Computed values

With r2SCAN+rVV10, we obtain for PrPt5 (P6/mmm, #191) a formation energy of -0.75 eV per atom.